Computed values

Within ωB97M-V//ωB97X-D3(BJ), the gas-phase dissociative electron attachment e⁻ + Mn(SiH3)(CO)4 → Mn(SiH3)(CO)3⁻ + CO (remark: not checked against measurements; the double hybrid and the other functionals disagree; a ground state's spin is unsure; spin-contaminated) is found to have a thermochemical threshold energy at 0 K of -0.44 eV.
a shorted capacitor of polar (Pca21) ZrO2 (001) between W(110) electrodes (8 cation planes thick, bcc W strained to fit the film, abrupt single-domain model, polarization counted from cubic fluorite, with 1/2 O added for each outermost cation at its top interface, polarized away from the top interface) was studied in r²SCAN+rVV10 (remark: not checked against measurements), where its shift of the top interface's electron barrier from the stoichiometric interface's equals -0.06 eV.
Within HISS, an O vacancy with added S near the interface of orthorhombic Hf0.5Zr0.5O2(100) on amorphous SiO2 (0.3 Å into the orthorhombic Hf0.5Zr0.5O2 from interface 1) (remark: one site in one model; not checked against measurements) is found to have a passivation reaction energy (negative if exothermic) exchanging atoms with orthorhombic S8 (Fermi level at mid-gap of orthorhombic Hf0.5Zr0.5O2) of 1.42 eV and a passivation reaction energy (negative if exothermic) from H2S, releasing H2 (Fermi level at mid-gap of orthorhombic Hf0.5Zr0.5O2) of 1.92 eV.
Within rev-vdW-DF2, the elementary step Ti(CH3)Cl3* → Ti(CH2)Cl3* + H* on Al3Ti(110) (Al termination) with CH3 pre-adsorbed at 7.1 per nm² (surface cell area 1.4 nm²) (remark: this method missed its lab check on clean surfaces' barriers; the layer has a lower arrangement that the search missed; the layer rearranges into a higher form than its reference, and a lower one may exist; the search may have missed a lower arrangement of the layer; the layer is metastable; a lower path may have been missed) is found to have an energy of the transition state relative to the gas-phase reactant of 1.60 eV.
An O atom (bonded to 1 In and 2 Ga; 2.93 Å from the defect) at an O vacancy holding two H (charge 0; as two H on metals; the missing O was bonded to 2 Ga; nearest metals Ga at 1.7 Å, Ga at 1.9 Å, Ga at 2.6 Å, In at 3.4 Å and In at 3.5 Å) in a-InGaO (In:Ga = 1:2) was studied in DFT-r2SCAN (remark: not checked against measurements; a learned potential made the glass; includes a lasting rearrangement of the glass; with the core hole its sign may differ), where its initial-state O 1s binding-energy shift (relative to its element's mean in the defect-free film) equals -0.39 eV and its initial-state O 1s binding-energy shift (relative to the same atom without the defect) equals 0.12 eV.
Within r²SCAN+rVV10, an MFM capacitor at V = 0 (film: Pca21 Hf0.5Zr0.5O2 (001), both electrodes: Ti (0001)) (8 cation planes thick, ordered alloy, hcp Ti strained to fit the film, abrupt single-domain model, polarization counted from cubic fluorite, planes counted from the interface that the polarization points away from) (remark: not checked against measurements; the film became distorted at an interface) is found to have a mean cation Bader charge in cation plane 1 of 2.17 e, a mean cation Bader charge in cation plane 2 of 2.67 e, a mean cation Bader charge in cation plane 3 of 2.67 e, a mean cation Bader charge in cation plane 4 of 2.67 e, a mean cation Bader charge in cation plane 5 of 2.67 e and a mean cation Bader charge in cation plane 6 of 2.63 e.
Within DFT-r2SCAN, Cl on C's site next to P on C's site in 4H-SiC (P63mc) (4H polytype, charge 0, Cs symmetry) is found to have a mean distance from P to 4 Si neighbours (for the defect's P) of 2.119 Å and a net spin moment of 0 μB.
the reaction Ni(CH2CHCH2)(Cp)* → Ni(CH2CHCH2)* + (Cp)* on Ni-terminated δ-Ni2Si(100) (axes b < a < c) precovered with 1.9 CH2CHCH2 per nm² (surface cell area 1.05 nm²) was studied in harmonic transition-state theory on RPBE//rev-vdW-DF2 (remark: the layer rearranges into a higher form than its reference, and a lower one may exist; an adsorbate's ring lies on the surface, and has nearly left its metal; may be too fast, as any rise to the separated fragments isn't counted; the reactant is unbound in this method, so this means little), where its log10 of the forward rate constant in s⁻¹ (200 °C) equals 11.6, its log10 of the forward rate constant in s⁻¹ (300 °C) equals 11.9 and its log10 of the forward rate constant in s⁻¹ (400 °C) equals 12.0.